Task: estimate the HSE06 on r2SCAN geometries result for a Ga atom (bonded to 4 O; 3.99 Å from the defect) at an O vacancy holding one H (charge +1; as H on metal; the missing O was bonded to 1 In and 2 Ga; nearest metals Ga at 2.0 Å, In at 2.1 Å, Ga at 3.0 Å, Ga at 3.1 Å and Ga at 3.6 Å) in a-In-Ga-O (cation ratio In:Ga = 1:5) (remark: such values missed their lab check; a learned potential made the glass).
Answer: quadrupole coupling C_Q of ⁷¹Ga 22.8 MHz

Task: estimate the LAK on r2SCAN geometries result for a Ga atom (bonded to 4 O; 3.97 Å from the defect) at an O vacancy (charge +2; the missing O was bonded to 2 Ga; nearest metals Ga at 2.5 Å, Ga at 2.9 Å, Ga at 3.2 Å, Ga at 3.4 Å and Ga at 3.6 Å) in amorphous Ga₂O₃ (remark: such values missed their lab check; a learned potential made the glass; includes a lasting rearrangement of the glass).
Answer: quadrupole coupling C_Q of ⁷¹Ga -12.0 MHz

Q: What does LAK on r2SCAN geometries give for a Ga atom (bonded to 6 O; 3.63 Å from the defect) at an O vacancy with two H 2.7 and 4.2 Å away (charge +2; as one H on metal and a hydroxyl; the missing O was bonded to 3 Ga; the metals nearest to the vacant site are Ga at 2.0 Å, Ga at 2.1 Å, Ga at 2.4 Å, Ga at 2.8 Å and Ga at 3.4 Å) in amorphous Ga-Zn oxide (Ga:Zn = 5:1) (remark: such values missed their lab check; a learned potential made the glass)?
A: The quadrupole coupling C_Q of ⁷¹Ga is 18.8 MHz.